Simulation summary

compound	symmetry	functional	calculated E_gap [eV]
NbMo2Al	P42/mmc	DFT (PBEsol)	0.0